First-principles data

amorphous gallium-zinc oxide (1:5 Ga:Zn), Ga atom (neighbours O at 1.86, 1.91 and 1.93 Å; nearest metal Zn at 3.02 Å; 1.8 Å from the defect) with the most spin in its sphere at an O vacancy holding one H (charge 0; as H on metal; the missing O was bonded to 1 Ga and 2 Zn; nearest metals Ga at 1.8 Å, Zn at 1.9 Å, Zn at 1.9 Å, Zn at 3.2 Å and Zn at 3.3 Å); DFT (r2SCAN) (remark: not checked against measurements; a learned potential made the glass; it may ionize in a larger cell; this method's Ga and In couplings were 30 to 70% too small in two measured radicals; the isotropic part lacks core polarization; this form is never the stable one in HSE06); isotropic hyperfine parameter for ⁶⁹Ga: 3368 MHz; ⁶⁹Ga hyperfine tensor eigenvalue closest to zero: 3300 MHz; principal ⁶⁹Ga hyperfine coupling constant of intermediate magnitude: 3302 MHz; ⁶⁹Ga hyperfine tensor eigenvalue of greatest magnitude: 3501 MHz
amorphous indium-gallium oxide (1:2 In:Ga), Ga atom (neighbours O at 1.82, 1.84, 1.85 and 1.86 Å; nearest metal Ga at 2.97 Å; 6.5 Å from the defect) at an O vacancy holding one H (charge 0; as H on metal; the missing O was bonded to 2 In and 2 Ga; nearest metals Ga at 1.7 Å, Ga at 2.3 Å, In at 2.4 Å, In at 2.6 Å and Ga at 3.6 Å); DFT (r2SCAN) (remark: not checked against measurements; a learned potential made the glass; it may ionize in a larger cell; this method's Ga and In couplings were 30 to 70% too small in two measured radicals; the isotropic part lacks core polarization; this form is never the stable one in HSE06); isotropic hyperfine parameter for ⁶⁹Ga: 181 MHz; ⁶⁹Ga hyperfine tensor eigenvalue closest to zero: 176 MHz; principal ⁶⁹Ga hyperfine coupling constant of intermediate magnitude: 176 MHz; ⁶⁹Ga hyperfine tensor eigenvalue of greatest magnitude: 191 MHz